Calculations on SrCuZnP$_2$O$_8$ [P$\bar{1}$, no. 2] with r2SCAN+U yield a size of the Cu NMR quadrupolar coupling C$_Q$ of 95.7 MHz, a highest NQR transition frequency for Cu of 47.9 MHz, a zinc electric field gradient (V$_{zz}$) of -6.37 ×10²¹ V/m², a Zn quadrupolar asymmetry parameter η$_Q$ of 0.33, a size of the Zn NMR quadrupolar coupling C$_Q$ of 18.8 MHz and a highest NQR transition frequency for Zn of 5.53 MHz. With r2SCAN+U, we obtain for CrCuLiF$_6$ [C2/c, no. 15] an effective mass of electrons at an angle of 14° to [10$\bar{1}$] of 2.6 mₑ and an effective mass of electrons at an angle of 19° to [101] of 7.9 mₑ. With r²SCAN, we obtain for BaTaF7 [#11] a bulk modulus K of 46 GPa. With r2SCAN+rVV10, we obtain for RhLa$_4$Te$_2$Se [P2/m, no. 10] an electronic density of states N(E$_F$) with SO coupling of 0.71 per eV per atom. Calculations on In$_2$Nb$_5$Ti$_4$ [C2/m, no. 12] with r²SCAN yield an indium electric field gradient (V$_{zz}$) of 7.77 ×10²¹ V/m², an In quadrupolar asymmetry parameter η$_Q$ of 0.42, a size of the In NMR quadrupolar coupling C$_Q$ of 145 MHz and a highest NQR transition frequency for In of 23.8 MHz. With r²SCAN, we obtain for Fr$_2$Np$_3$O$_{14}$Te$_2$ [P$\bar{1}$, no. 2] an E above hull of 0.0 meV per atom, a ρ of 6.44 g/cm^3 and an E$_{form}$ (SOC) of -2.410 eV/atom. Calculations on KCuPaS4 [P21/m] with r²SCAN yield an electronic density of states N(E$_F$) with SO coupling of 0.12 per eV per atom. With r2SCAN+rVV10, we obtain for CaHAt [P4/nmm, no. 129] an E above hull of 0.0 meV per atom, a ρ of 5.58 g/cm^3 and an E$_{form}$ (SOC) of -1.090 eV/atom. Calculations on Ti3SbN [Cmcm] with r²SCAN yield an average QTAIM charge of Ti of 1.19 e, an average QTAIM charge of Sb of -1.61 e and an average QTAIM charge of N of -1.96 e. With r²SCAN, we obtain for CuBa$_2$O$_2$F [R$\bar{3}$m, no. 166] a rigidity modulus of 14.0 GPa, a Young's modulus of elasticity of 38.3 GPa, a Poisson coefficient of 0.37, a ρ of 5.01 g/cm^3, a bulk modulus of elasticity of 45.5 GPa and a universal anisotropy index (5G_V/G$_R$ + K$_V$/K$_R$ − 6) of 0.40. With r2SCAN+rVV10, we obtain for TcCu$_2$TlCl$_8$ [P$\bar{1}$, no. 2] a splitting between the top valence band and the next same-spin band of 0.22 eV. With r2SCAN+rVV10, we obtain for La3Bi2Sb [Immm] a size of the Sb NMR quadrupolar coupling C$_Q$ of 9.15 MHz and a highest NQR transition frequency for Sb of 2.67 MHz.